Q: What does HSE06 give for F on the O site (F_O) in amorphous Al–Hf–O (25 at.% Al, 12.5 at.% Hf and 62.5 at.% O) (mean over sites) (remark: this method missed its lab check; a learned potential made the glass; only 1 of 6 sites gave a value)?
A: The ε_vert(0→-1) − E_VBM is 5.39 eV, the vertical charge transition level below the CBM, charge 0 to -1 is 0.12 eV, the ε_vert(-1→0) − E_VBM is 2.53 eV and the vertical charge transition level below the CBM, charge -1 to 0 is 3.01 eV.

Task: estimate the r2SCAN+rVV10 result for amorphous Ta0.78Ti0.17Si0.05O2.39 (remark: a learned potential made the glass).
Answer: harmonic specific heat at 100 K 0.139 kJ/(kg K), harmonic specific heat at 150 K 0.206 kJ/(kg K), harmonic specific heat at 200 K 0.257 kJ/(kg K), harmonic specific heat at 250 K 0.297 kJ/(kg K), harmonic specific heat at 300 K 0.327 kJ/(kg K) and harmonic specific heat at 400 K 0.367 kJ/(kg K)

Task: estimate the HSE06 result for Si on the Sn site (Si_Sn) in amorphous Sn–O (33.3 at.% Sn and 66.7 at.% O) (mean over sites) (remark: this method failed its lab check; a learned potential made the glass; only 1 of 6 sites gave a value).
Answer: acceptor level (0/−) above Ev 3.42 eV, acceptor level (0/−) below Ec -1.00 eV, double acceptor level (−/2−) above Ev 2.34 eV and double acceptor level (−/2−) below Ec 0.07 eV

Task: estimate the r2SCAN+rVV10 result for amorphous Ge0.08Sb0.55S0.37 (remark: a learned potential made the glass).
Answer: harmonic specific heat at 500 K 0.288 kJ/(kg K) and harmonic specific heat at 600 K 0.290 kJ/(kg K)

Q: What does r2SCAN+rVV10 give for amorphous Ag5Se95 (remark: a learned potential made the glass; its conductivities tend to be high)?
A: The k_min(300 K) in the Cahill-Pohl model is 0.25 W/m·K, the high-temperature k_min from the Cahill model is 0.26 W/m·K, the longitudinal sound speed cL is 2.12 km s⁻¹ and the transverse acoustic velocity is 1.14 km s⁻¹.

Q: What does r2SCAN give for amorphous W0.61Si0.39 (remark: a learned potential made the glass; not converged)?
A: The absolute Seebeck coefficient at 300 K is -1.9 μV/K.

Q: What does r2SCAN+rVV10 give for amorphous C64Si22N14 at 2.626 g/cm³ (remark: a learned potential made the glass)?
A: The hydrostatic pressure is -0.8 GPa.

Task: estimate the r2SCAN+rVV10 result for amorphous Ge50Se30Te20 (remark: a learned potential made the glass; its conductivities tend to be high).
Answer: k_min(300 K) in the Cahill-Pohl model 0.34 W/m·K, high-temperature k_min from the Cahill model 0.34 W/m·K, longitudinal sound speed cL 2.71 km s⁻¹ and transverse acoustic velocity 1.50 km s⁻¹